First-principles data

According to r²SCAN, V3MoGa2C2 (P3m1, trigonal) has a mean Bader charge (V) of 1.22 e, a mean Bader charge (Mo) of 0.82 e, a mean Bader charge (Ga) of -0.54 e and a mean Bader charge (C) of -1.71 e. According to r2SCAN+rVV10, alpha-TiNI (Pmmn) has a mean Bader charge (Ti) of 1.99 e, a mean Bader charge (N) of -1.52 e and a mean Bader charge (I) of -0.48 e. At the r²SCAN level, Y4InSi (P2_1/m, monoclinic) shows a mean Bader charge (Y) of 1.24 e, a mean Bader charge (In) of -2.30 e and a mean Bader charge (Si) of -2.40 e. At the r2SCAN+rVV10 level, CsGdSe4 (P4/nbm, tetragonal) shows a mean Bader charge (Cs) of 0.79 e, a mean Bader charge (Gd) of 1.83 e and a mean Bader charge (Se) of -0.66 e.